Cu2CdSiS2Te2 (space group #5), Br_Te center, 1 in 8 / r2SCAN+SOC (remark: doubtful: it includes the strain energy of another functional's geometry) / substitutional energy 0.6 eV
MgTe (space group R-3m), As substituting for Te, 1 in 14 / SevenNet-l3i5+D3(BJ) (machine-learned potential) (remark: doubtful: it relaxed to a cell whose proportions differ from the given one's by over 8%) / substitutional energy 1.2 eV
Nb5WC3 (space group #156), vanadium dopant on a tungsten site, 1 in 4 / BEEF-vdW (remark: doubtful: it includes the strain energy of another functional's geometry) / substitutional energy -0.5 eV
BaAgGaGe2 (space group #119), Pb_Ga center, 1 in 5 / MACE-MPA-0 (machine-learned potential) / substitutional energy 0.5 eV
C15 TiCo2, Sc_Co center, 1 in 16 / HSE06 / substitutional energy 0.2 eV
Pd8In2Bi (space group #65), Sn_In center, 1 in 6 / HSE06 / substitutional energy -0.2 eV
Cu2GeTe3 (space group #8), Nb_Ge center, 1 in 5 / r2SCAN / substitutional energy 0.0 eV
ordered WSe0.5Te1.5, vanadium dopant on a tungsten site (next to 2 Se and 4 Te) in a sheet, 1 in 12 / PET-MAD-S 1.6 (machine-learned potential) / substitutional energy -1.1 eV
theta-Al2O3 (space group C2/m), Sc substituting for Al (6-fold site), 1 in 24 / HSE06 / substitutional energy -1.0 eV
Fe6CoNi5 (space group #123), Ru_Co center, 1 in 4 / PBEsol / substitutional energy 0.5 eV
Ga4Al3Sb7 (space group #146), Cd_Ga center (site 2 of 2), 1 in 8 / SevenNet-l3i5+D3(BJ) (machine-learned potential) / substitutional energy 0.1 eV
AgInSe2 (space group #166), As_In center, 1 in 7 / N12 (remark: doubtful: it includes the strain energy of another functional's geometry) / substitutional energy 0.7 eV
Ca2Ga2O5 (space group #46), P_O center (6-fold site), 1 in 20 / HSE06 / substitutional energy 6.9 eV
beta-As2Te3 (space group #166), Pb_As center, 1 in 14 / SG4 (remark: doubtful: it includes the strain energy of another functional's geometry) / substitutional energy 0.1 eV
Zr2NiZn3 (space group #194), Ta_Zr center, 1 in 12 / PBEsol / substitutional energy 0.9 eV
Zr2TiGa2 (space group C2/m), Sc substituting for Ti, 1 in 7 / vdW-DF-cx (remark: doubtful: it includes the strain energy of another functional's geometry) / substitutional energy 0.0 eV